Simulation summary

| compound | space group | theory | hole mass (along b) [m_e] | hole mass (at 2° from c) [m_e] | hole mass (at 2° from the normal to the bc plane) [m_e] |
|---|---|---|---|---|---|
| BaLa<sub>7</sub>Mg<sub>5</sub>Nb<sub>3</sub>O<sub>24</sub> | Cm | r²SCAN | 0.81 | 13 | 44 |